- reactant adduct in the vapor-phase ligand-exchange step IrH₃F₃ + AlH₃ → IrH₄F₂ + AlH₂F, quartet: r2SCAN-D4//ωB97X-D3(BJ) (remark: not checked against measurements; a species has a lower, rearranged form; strong spin-orbit coupling is left out; a species is a high-lying quartet, not what would really form) relative enthalpy at 298 K (vs. separated reactants) -259.0 kJ/mol
- SiH₂Cl₂* → SiH₂Cl* + Cl* on Ni/Si-terminated NiSi(111) with 1.9 Me-amd per nm², 1.54 nm² cell, Me-amd: N,N'-dimethylacetamidinate: rev-vdW-DF2 (remark: this method missed its lab check on clean surfaces' barriers; an adsorbed state may be short-lived; the search may have missed a lower arrangement of the layer; getting through the layer probably has a higher barrier; an earlier saddle may be higher; the top lies below the separated reactants or products) forward barrier Ea,fwd, referenced to the adsorbed reactant -0.06 eV
- a free-standing (001) film of 6 cation layers cut from antipolar orthorhombic (Pbca) HfO2, indexed on a 10.0 × 5.2 × 5.0 Å cell, with 2 HF taken up on each face per 52 Å² cell: LDA on r2SCAN+rVV10 geometries (remark: not checked against measurements; the bare film is only metastable) adsorption energy per HF relative to the bare film (negative if favorable) -2.613 eV
- nitrided SiO₂ film on the Si(001) substrate, N atom (bonded to 3 Si at 1.73 to 1.77 Å; 2.8 Å from the defect's centre; 0.3 Å into the amorphous SiO2 from the interface) at a regular Si-Si bond with added S (charge 0; 0.9 Å into the Si from the interface) in a stack: HSE06 ΔSCF (remark: atoms' shifts narrowly missed their lab check; one small model of the interface) N 1s peak position in binding energy (zero at the Si VBM, one-point experimental calibration) 397.03 eV
- Ir(CH₂CHCH₂)₂* + H* → Ir(CH₂CHCH₂)* + CH₃CHCH₂* on Ir(100): r2SCAN+rVV10//rev-vdW-DF2 (remark: this method puts whole depositions too far uphill) ΔE_rxn (species adsorbed separately) 0.41 eV
- bare C54-TiSi2(001), surface Ti atom (bonded to 7 Si, and to C of the adsorbate; level with the adsorbate-free surface's top heavy atom) beside intact adsorbed BMe3, coverage 0.64 per nm²: PBEsol ΔSCF on r2SCAN+rVV10 geometries (remark: its lab check passed, but had no case like this; the thin slab distorts; the surface is metastable, as it has a lower form; its calibration, in a metal, may not carry over; a bond of the surface opens) Ti 2p3/2 binding energy (referenced to the Fermi level, calibrated to one measured line) 453.92 eV
- a bilayer of GaSe-type GaInTe2 (Te-Ga-In-Te from the bottom) with its upper layer shifted 7/12 of the cell's long diagonal from AbbA AbbA stacking, sites lettered from the bottom, anions in capitals, AbbA BccB is at 1/3: r2SCAN+rVV10 (remark: not checked against measurements) relative energy with respect to AbbA BccB stacking 14.05 meV per unit cell, distance from the top atomic plane of the lower layer to the bottom atomic plane of the upper layer 3.557 Å, electrostatic potential of the top vacuum region relative to the bottom one -215.0 mV
- α-cristobalite SiO2(101) with 4.9 single silanols per nm², loss peak (mostly the O-H stretch of weakly hydrogen-bonded OH bonded to Si; the highest in wavenumber of 3 such) in the infrared difference spectrum (after less before, reacting groups only, field normal to the surface, 20 cm-1 line width) of the step O-MoOCl3* + H2O → O-MoOCl2(OH)* + HCl (earlier: MoOCl4 binds at O-H and loses Cl as HCl), 1.6 nm² cell: r2SCAN+rVV10 (remark: such values missed their lab check in r2SCAN+rVV10; the product may have lower forms) harmonic normal-mode frequency 3789 cm-1
- bare Rh(111), ordered monolayer of the thiol C11H25NS (R-SH → RS* + ½ H2, R = 11-aminoundecyl), 4.02 molecules per nm², 1 per cell: optB88-vdW on rev-vdW-DF2 geometries (remark: not checked against measurements; noisy by about 0.05 eV) work function of the surface without the monolayer 5.46 eV
- NbN (P6̄m2, hexagonal), Fe_N: PBEsol on r2SCAN geometries atomic magnetic moment of iron 0 μB
- a-ZrO₂/a-Al₂O₃ stack, O atom (bonded to 3 Zr at 2.04 to 2.30 Å; 1.7 Å from the defect's centre; 5.6 Å into the amorphous ZrO2 from the interface) at an O vacancy (charge +2; 5.6 Å into the amorphous ZrO2 from the interface) in a stack: PBEsol ΔSCF on HSE06 geometries (remark: atoms' shifts narrowly missed their lab check; one small model of the interface; includes a wider rearrangement of the stack) O 1s binding energy shift with respect to the same atom without the defect -0.25 eV, initial-state O 1s binding energy shift relative to the same atom in the defect-free structure -0.05 eV, final-state relaxation contribution to the O 1s BE shift vs. the same atom with no defect -0.20 eV
- gas-phase abstraction Ta((CH3)3CN)(N(CH3)2)3 + OH → Ta((CH3)3CN)(CH3NCH2)(N(CH3)2)2 + H2O: ωB97X-D3(BJ) molar reaction entropy ΔrS at T = 298 K and p = 1 bar 25.5 J/(mol K), ΔZPE_rxn -3.7 kJ/mol
- gas-phase dissociation InMe2(NC4H8) → InMe2 + NC4H8, ligand: pyrrolidino: CCSD(T)//ωB97X-D3(BJ) (remark: not checked against measurements) bond dissociation energy at 0 K 2.78 eV
- Zn(C₂H₅)F(a) → ZnF(a) + C₂H₅(a) on the platinum (111) surface: harmonic transition-state theory on rev-vdW-DF2 (remark: this method missed its lab check on barriers; the saddle is mainly another motion than the bond's breaking) log10 of the rate constant of the forward reaction in s⁻¹ at 200 °C 10.9, log10 of the rate constant of the forward reaction in s⁻¹ at 300 °C 11.2, log10 of the rate constant of the forward reaction in s⁻¹ at 400 °C 11.4, log10 of the backward rate constant in site⁻¹ s⁻¹ at 300 °C and unit coverages 0.9, log10 of the reactive sticking probability at 300 °C 0.0
- NH₂ on the bare ZrN(100) surface, coverage 0.73 per nm², intact: r2SCAN+rVV10 (remark: the program warned about an electronic state) Q_Bader(adsorbate), net -0.69 e, ΔWF on adsorption 0.01 eV, size of the Hirshfeld-partitioned spin moment on the adsorbed species 0.00 μB
- a single V adatom at a close-packed step of V(110): PBEsol (remark: the same calculation in r2SCAN+rVV10 missed its lab check on metal adatoms; functionals disagree on its spin) Ead at the lower side of the step edge (isolated-atom reference, negative = stable) -5.718 eV
- amorphous In-Ga oxide (In:Ga = 1:2), O atom (of a hydroxyl; neighbours Ga at 1.83 Å (which has 4 O), In at 2.19 Å (6 O); H at 0.974 Å; 0.97 Å from the defect) at interstitial H (charge -1; as a hydroxyl; nearest metals Ga at 2.5 Å, In at 2.7 Å, Ga at 2.8 Å, Ga at 3.0 Å and In at 3.1 Å): LAK ΔSCF on r2SCAN geometries (remark: a learned potential made the glass; metals trap two of the electrons, and in HSE06 such forms are almost never as stable as charge +1; without the cell's charged background, about 0.2 eV higher per unit of positive charge) O 1s core-level shift (CLS) from the mean O binding energy in the pristine film 1.16 eV
- a C vacancy near the interface of SiO2 on the polar faces of 4H-SiC (model 3), 1.2 Å into the 4H-SiC from interface 1, the Si face, (0001), of 4H-SiC against SiO2, at a site bonded to 4 Si: HSE06 (remark: one site in one model; this method missed its lab check) Et − Ev (0/-1), 4H-SiC 2.79 eV, (0/-1) level below EC of 4H-SiC 0.35 eV, 0/-1 trap level above the valence band edge of amorphous SiO₂ 5.29 eV, depth of the (0/-1) defect level below the conduction band edge of amorphous SiO₂ 2.18 eV
- V_Si close to the interface between pseudomorphic Ge and Si(001), 3.4 Å into the Si from interface 1, at a site bonded to 4 Si: HSE06 (remark: one site in one model; shallow levels aren't counted) charge state of lowest formation energy over the whole Ge band gap -2 e
- excess Nb atom in non-crystalline Ru₇₂B₂₈, relaxed from the largest voids, mean over sites: r²SCAN (remark: a learned potential made the glass) Bader partial charge of niobium at rest, not at the saddle point 1.43 e, Bader atomic volume of Nb in the relaxed resting position 12.1 Å^3, magnetic moment of Nb at rest 0 μB, relaxed NN distance around Nb 2.46 Å
- the reaction Ti(N(CH3)2)3Cp(g) + SiCl4(g) + 8 H2(g) → TiSi(s) + 3 HCN(g) + 8 CH4(g) + 4 HCl(g): optB88-vdW//rev-vdW-DF2 (remark: this method missed its lab check, putting depositions too far uphill) reaction energy without zero-point or thermal corrections 1.91 eV, ΔG_rxn (200 °C, each gas at 1 bar) -1.84 eV, ΔG_rxn (300 °C, each gas at 1 bar) -2.70 eV, ΔG_rxn (400 °C, each gas at 1 bar) -3.52 eV
- zinc-blende InP (F-43m), Fe on In's site, charge -1, spin 2, about D2d symmetry, nucleus: In with 4 P at 2.56 Å, 8.34 Å from the atom with the most spin, mean of 8 alike: r2SCAN on HSE06 geometries atomic spin population (Voronoi partitioning) 0.001 electrons
- corundum-type Ga₂O₃, B_Ga, charge +4, B relaxed off the site, no free-carrier scattering, averaged over directions: r2SCAN + T-matrix and Boltzmann transport (remark: this method missed its lab check on dopants that give free carriers; the defect's scattering is probably a little low; rough, as an atom is too loosely held to be harmonic) threshold defect concentration (10% decrease in lattice thermal conductivity κ_lat, 300 K) 9.1e+18 cm^-3, threshold defect concentration (50% decrease in lattice thermal conductivity κ_lat, 300 K) 1.6e+20 cm^-3
- amorphous multicomponent oxide with In, Ga and Zn cations in a mole ratio of 4:1:1, Ga atom (bonded to 4 O; 2.94 Å from the defect) at an O vacancy holding one H (charge -1; as H on metal; the missing O was bonded to 2 In, 1 Ga and 1 Zn; nearest metals Zn at 2.0 Å, In at 2.2 Å, In at 2.3 Å, Ga at 2.5 Å and Ga at 3.3 Å): LAK on r2SCAN geometries (remark: such values missed their lab check; a learned potential made the glass; it may ionize in a larger cell; metals trap two of the electrons, and in HSE06 such forms are almost never as stable as charge +1) nuclear quadrupole coupling constant C_Q of ⁷¹Ga 14.3 MHz